Calculated properties

Task: estimate the HSE result for H_i near the a-La2O3/a-SiO2 interface (inside the amorphous La2O3 film, 1.6 Å off interface 1, +1 state bonded to 1 lanthanum and 1 oxygen, -1 state bonded to 3 lanthanum) (remark: one site in one model; not converged with the cell's size; its depth differs with its charge; this method missed its lab check).
Answer: defect level (+1/-1) above E_V of a-La2O3 3.33 eV, E_CBM(a-La2O3) − ε(+1/-1) 1.39 eV, defect level (+1/-1) above E_V of a-SiO2 5.41 eV and E_CBM(a-SiO2) − ε(+1/-1) 2.06 eV